DFT results

We ran DFT (PBEsol) on monoclinic Cs2F4O2W in #12 and found that its energy of formation is -2.59 eV per atom.
We ran MS-B86bl on tetragonal La2MgY in #99 (remark: doubtful: it includes the strain energy of another functional's geometry) and found that its energy of formation is -0.04 eV per atom.
We ran HSE06 hybrid DFT on orthorhombic B4Mn3 in #71 (remark: doubtful: it includes the strain energy of another functional's geometry) and found that its energy of formation is -0.10 eV per atom. When it is measured, the formation enthalpy is -0.35 eV/atom (orthorhombic, 298 K).
When monoclinic N6RuTi3Zr2 in #12 is calculated with DFT-LDA, the energy of formation is -1.70 eV per atom.
When tetragonal CN2NbZr2 in #139 is calculated with TM (remark: doubtful: it includes the strain energy of another functional's geometry), the energy of formation is -1.46 eV per atom.
We ran rVV10 on a sheet of monoclinic F8Ge2Zr in #12 (1 monolayer) and found that its energy of formation is -2.89 eV per atom.
We ran PET-OMAD-S+D3(BJ) (machine-learned potential) on tetragonal H2Sr2Te in #139 and found that its energy of formation is -1.13 eV per atom.
When tetragonal BaLa2O12SrTi4 in #139 is calculated with r2SCAN meta-GGA, the energy of formation is -3.55 eV per atom.